Hf2GeN (P63/mmc, #194) by r²SCAN → formation energy -1.19 eV per atom
ZrCo2Cu (P4/mmm, #123) by r²SCAN → states at the Fermi level 0.42 per eV per atom
CoC2O4·4H2O (P-1, #2) by r2SCAN+U+rVV10 → elastic constant (C24) 23.9 GPa, elastic constant (C25) 18.0 GPa, elastic constant (C26) 12.7 GPa, elastic constant (C34) 19.5 GPa, elastic constant (C35) 12.3 GPa, elastic constant (C36) 8.7 GPa
Ba4Y3F17 (P1, #1) by r²SCAN → nearest neighbours (Y–F) 2.24 Å, nearest neighbours (Ba–F) 2.60 Å, nearest neighbours (F–F) 2.83 Å